Calculated properties

HSE06 gives Zr-site Ir in monoclinic O$_{2}$Zr [P2$_{1}$/c] (M$_{tot}$ = 0 μ_B at q = -1, M$_{tot}$ = 1 μ_B at q = -2) (remark: a lower electronic state was found; one charge is never the lowest (negative U); one vibration describes it poorly; from an extrapolated curve; such values missed their lab check) a S$_{HR}$ in charge state -2, from the geometry of charge state -1 of 92.

HISS predicts that the molecular O$_{2}$ interstitial defect in amorphous GaZnO (Ga/Zn = 1/5) (averaged over sites neighbouring voids) (remark: a learned potential made the glass; not checked against measurements; it may sooner change its charge at most sites; a lower hop is often missed; one hop doesn't show how mobile it is) has a minimum energy barrier for one O$_{2}$ hop to another site at charge 0 of 1.85 eV.

dielectric-dependent r2SCAN hybrid on r2SCAN geometries gives Si on Ga's site at the Sb core of the 30° Shockley partial in GaSb [F-43m] (Burgers vector 1/6⟨112⟩, line along ⟨110⟩, glide plane (111), core structure: glide set, with its core atoms paired along the line, one defect per 17.3 Å of line) (remark: the same calculation in r2SCAN missed its lab check in Si; includes the potential of a charged line, which depends on the cell; an electronic state is unsure) a dislocation binding energy of the defect with charge +1, positive if attractive of 0.05 eV.

HSE06 gives a defect pair of O-site F and Ga-site Zn in β-Ga$_{2}$O$_{3}$ (charge +1, spin 1/2, on the Ga site with 4 O at a mean 1.84 Å and the O site with 3 Ga at a mean 1.91 Å, about C1 symmetry, nucleus: F with 1 Zn at 2.02 Å and 2 Ga at 2.07 to 2.10 Å, part of the defect, 3.1 Å from the atom with the most spin) an atomic spin population (Voronoi partitioning) of 0.000 electrons and a p-projected spin magnetization within the atom's PAW sphere of 0.001 electrons.

rev-vdW-DF2//r2SCAN+rVV10 gives the etch step (*C)3CH + Br(g) → (*C)3C• + HBr(g) (Br• taking H) on C(111):H diamond surface, one H per top C atom (A = 0.88 nm² per surface cell) (remark: not checked against measurements; the gas has taken charge in one state, which semilocal DFT tends to put too low; without the halogen atom's spin-orbit coupling) an adsorption energy before reaction (negative if bound) of -1.07 eV.

harmonic transition-state theory on r2SCAN+rVV10//rev-vdW-DF2 predicts that the reaction SiH3CH3* → CH3* + SiH3* on Ru/Si-terminated CsCl-type RuSi(110) precovered with 7.2 Cl per nm² (lateral cell area: 0.97 nm²) (remark: the same calculation in rev-vdW-DF2 missed its lab check on clean surfaces' barriers; the layer rearranges into a higher form than its reference, and a lower one may exist; the barrier may be too high, as the path starts above the reactants' lowest state; the surface itself rearranges) has a log10 k$_{fwd}$ (s⁻¹) at 200 °C of -4.2, a log10 k$_{fwd}$ (s⁻¹) at 300 °C of -1.3 and a log10 k$_{fwd}$ (s⁻¹) at 400 °C of 0.8.

DLPNO-CCSD(T)/CBS//B3LYP-D4 plus ωB97M-V/SMD solvation with no outer waters gives [Sb(C$_{2}$H$_{4}$NO$_{2}$)(OH)$_{2}$(H$_{2}$O)](aq) + C$_{2}$H$_{5}$NO$_{2}$(aq) = [Sb(C$_{2}$H$_{4}$NO$_{2}$)$_{2}$(OH)(H$_{2}$O)](aq) + H$_{2}$O (ligand, in any protonation state: glycinate) (remark: not checked against measurements, and ωB97M-V/SMD's mean absolute error on binding constants is 9.3 log units) a log10 equilibrium constant (25 °C) of -1.6.

rev-vdW-DF2 gives O out-diffusion at the ferromagnetic Co(0001) surface (θ_O = 4.2 nm⁻² (2 atoms/cell), least-bound atom, IS: lowest minimum at depth 2.15–4.3 Å, FS: lowest subsurface minimum at depth ≤ 2.15 Å, rest of the adlayer still adsorbed) (remark: not checked against measurements; a lower route may have been missed) an overall activation energy (no ZPE) of 1.40 eV, a ZPE(TS) − ZPE(IS) of -0.01 eV and a frequency prefactor evaluated at 300 °C of 6.3e+12 s⁻¹.